Computed values

MACE-MPA-0 (machine-learned potential) gives NiAg2Cu4 (I4mm) (remark: without LO-TO splitting) a maximum zone-center phonon frequency (no LO-TO splitting) of 224 cm^-1.
PET-MAD-S 1.6 (machine-learned potential) predicts that CdZn4SSe4 (I-4m2) (remark: without LO-TO splitting) has a maximum zone-center phonon frequency (no LO-TO splitting) of 293 cm^-1.
GGA-PBEsol gives tetragonal Fe-Co-Pd-Ni compound Fe$_{4}$CoPd$_{2}$Ni (No. 99) (remark: without LO-TO splitting) a maximum zone-center phonon frequency (no LO-TO splitting) of 273 cm^-1.
GGA-PBEsol predicts that NbSiSb (P4/nmm) (remark: without LO-TO splitting) has a maximum zone-center phonon frequency (no LO-TO splitting) of 377 cm^-1.
PET-OMAD-S (machine-learned potential) gives tetragonal Ti-Ta-Mo compound Ti$_{2}$TaMo$_{3}$ (No. 99) (remark: without LO-TO splitting) a maximum zone-center phonon frequency (no LO-TO splitting) of 265 cm^-1.
EAM (force field) gives TiTaMo2 (Cmcm) (remark: without LO-TO splitting) a maximum zone-center phonon frequency (no LO-TO splitting) of 286 cm^-1.
GGA-PBEsol predicts that trigonal Pd-Au-Sn compound PdAu$_{3}$Sn$_{6}$ (No. 156) (remark: without LO-TO splitting) has a maximum zone-center phonon frequency (no LO-TO splitting) of 169 cm^-1.
GGA-PBEsol predicts that cubic W-Mn-Fe-Al compound WMnFeAl (No. 216) (remark: without LO-TO splitting) has a maximum zone-center phonon frequency (no LO-TO splitting) of 360 cm^-1.